First-principles data

Cr diffusion in bulk fcc Au | PBEsol (remark: the same calculation in r2SCAN missed its lab check) | migration barrier of the Cr_Au–V_Au complex 1.01 eV